Computed values

compound & symmetry & system & method & remark & result \\
\hline
hexagonal CdS & P6₃mc & Mg substituting for Cd at the I2 intrinsic stacking fault on (0001), net charge 0 e & DFT (r2SCAN) & - & QTAIM charge of Mg in the site adjacent to the fault plane 1.68 e; distance between magnesium and its closest atom, for Mg on the site nearest the fault plane 2.463 angstrom; Q_Bader(Mg), far from the fault 1.68 e; shortest interatomic distance to Mg at a site far from the fault 2.463 angstrom; V_rel (far from the fault) -5.7 Å3 \\
antipolar orthorhombic (Pbca) Hf₀.₅Zr₀.₅O₂ doped with 6.25 cat.% Gd, charge-compensated by oxygen vacancies on 1.56% of the O sites & - & coherent with the (111) plane of the polar phase at +1% biaxial strain, in its own most stable orientation, one SQS supercell (Hf₁₅Zr₁₅Gd₂O₆₃) & r²SCAN+rVV10 & - & effective coordination of O atoms 3.4; mean interatomic distance from O to its bonded neighbors 2.150 angstrom \\
amorphous SiO2 with 4.1 OH per nm², carrying the product of O-H* + Mo(C6H6)2 → O-Mo(C6H6)(C6H6·H)* & - & reaction Mo(C6H6)(C6H6·H)* + H2 → MoH(C6H6)* + C6H6·H2, 1.45 nm² supercell & r²SCAN+rVV10 & one patch of a glass that a learned potential made; the precursor's own reaction is doubtful; the slab has a lower form & d(Mo–H) of the new bond in the product 1.69 angstrom \\
orthorhombic NiSi & Pnma & free-standing (001) slab, 0.56 nm thick,, 8 atomic layers thick, Si surface and Ni subsurface layers on each side, 0.59 Å apart before relaxation & DFT (r2SCAN) & a slightly lower magnetic state may exist & g(EF), electronic density of states per atom at the Fermi level 0.605 states/(eV atom) \\